First-principles data

When KFe2(PO4)2 in P21/c is calculated with HSE06, the sizes of the largest moments within atomic spheres (Fe) is 4.09 μB.
When Sc3CoGa5 in Amm2 is calculated with r2SCAN, the mean Bader basin volume (Sc) is 11.7 Å³, the mean Bader basin volume (Co) is 15.5 Å³ and the mean Bader basin volume (Ga) is 20.3 Å³.
When the bismuth chromium selenide BiCrSe<sub>2</sub> in R-3m is calculated with r2SCAN+rVV10, the formation energy is -0.60 eV/atom.
We ran r2SCAN+U+rVV10 on the sodium thallium manganese chloride NaTlMnCl<sub>5</sub> in C2/c and found that its magnetisation is 0.21 T.